Zr2AlN MAX phase(21-30) slab
functional: r2SCAN+rVV10
surface energy σ: 2.09 J m-2

Ti-Nb-Mo compound Ti4Nb3Mo2 (P-1, no. 2)
functional: DFT-r2SCAN
elastic shear modulus: 48 GPa
elastic modulus: 130 GPa

zinc titanium oxide (Zn2TiO4) (P4_322, no. 95)
functional: HSE06 with spin-orbit coupling where it matters, over all directions
CBM effective mass: 1.79 m_e

SrGa2B2O7(110) slab (Cmcm, no. 63)
functional: r2SCAN+rVV10
ionization potential: 6.57 eV

Mn-Ni compound MnNi5 (C2/m, no. 12)
functional: DFT-r2SCAN
max. atomic moment: 3.52 Bohr magnetons
saturation magnetic polarisation J_s: 1.24 T
Fermi-level spin polarization magnitude: 61 %
FM stabilisation energy against the most favourable competing order: 45 meV per magnetic atom

In3AsO7 (P21/m)
functional: DFT-r2SCAN
density: 7.04 g/cc
energy above the lowest-energy combination of other phases: 24 meV atom⁻¹
cohesive energy: 4.41 eV/atom

titanium tantalum carbide (Ti5TaC3) (P-3m1, no. 164)
functional: DFT-r2SCAN
net magnetization: 0.00 μ_B/atom

CaLaGa3OS6 (Cmm2)
functional: DFT-HSE06
computed E_g (direct): 3.73 eV
computed band gap including spin-orbit coupling: 3.63 eV